Computed values

Calculations on delta′-NbN with GGA-PBE yield an average DOS within approximately ±0.2 eV of the Fermi level of 0.196 states/eV per atom and an average Fermi velocity of 4.844 10⁵ m/s. Calculations on Co₄NiGe [#187] (5 GPa) with r²SCAN yield an average DOS within approximately ±0.2 eV of the Fermi level of 0.942 states/eV per atom, a spin polarization P close to the Fermi level of -63.36 % and a max. atomic spin moment ms of 1.883 μB. With PET-OMat-S (machine-learned potential), we obtain for Li3PS4 [I-42m] (-2% uniaxial strain along [110]) an energy relative to the unstrained structure of 0.805 meV/atom and a stress along the uniaxial loading direction (positive for tension) of -0.697 GPa. Calculations on Zr₃Si₄C₃Ge₄ [#160] with r²SCAN+rVV10 yield a mean atomic volume of 17 Å3/atom. Calculations on AsF₅ [#87] ((001) biaxial strain, ε∥ = +1%, ε⊥ = 0) with rev-vdW-DF2 (remark: doubtful) yield a mean nearest-neighbour distance of 1.776 Å and a distance from fluorine to the closest atom in its first coordination shell of 1.743 Å. With LDA, we obtain for MgPbSe₂ [#160] a conduction-band effective mass of 0.46 m0. With SevenNet-0 (machine-learned potential), we obtain for Y₂Si₃As₄O₃ [#113] a lowest zone-centre optic mode frequency (negative when imaginary) of 51.21 cm⁻¹. Calculations on Be₃HgO₄ [#121] with HSE yield a computed energy gap of 3.1 eV.